the surface reaction Si2H6(ads) → SiH3SiH2(ads) + H(ads) on Ni/Si-terminated NiSi(111) initially covered with CH2CHCH2 at 1.7 per nm² (supercell area of 1.16 nm²) was studied in rev-vdW-DF2, where its Si-H distance in the transition state (breaking bond) equals 1.62 Å, its magnitude of the transition state's imaginary frequency (rigid slab) equals 80 cm-1, its net Bader charge on the adsorbate in the transition state equals -0.16 e and its zero-point correction to the forward barrier equals -0.06 eV.

Si3H8* → SiH3SiH2SiH2* + H* on Si-terminated IrSi(011) (b < a < c) with 5.1 F nm⁻² preadsorbed (supercell area of 1.57 nm²) was studied in rev-vdW-DF2, where its Si-H distance in the transition state (breaking bond) equals 1.71 Å, its magnitude of the transition state's imaginary frequency (rigid slab) equals 109 cm-1, its net Bader charge on the adsorbate in the transition state equals 0.30 e and its zero-point correction to the forward barrier equals 0.02 eV.

Within rev-vdW-DF2, the dissociation of adsorbed SiH3N(CH3)2 into adsorbed SiH2N(CH3)2 and H on the I-covered, Si-terminated TaSi2(10-12) surface (6.5 I nm⁻²) (supercell area of 1.53 nm²) (remark: the surface itself rearranges; the search may have missed a lower arrangement of the layer) is found to have a Si-H distance in the transition state (breaking bond) of 2.11 Å, a magnitude of the transition state's imaginary frequency (rigid slab) of 211 cm-1, a net Bader charge on the adsorbate in the transition state of -0.93 e and a zero-point correction to the forward barrier of 0.00 eV.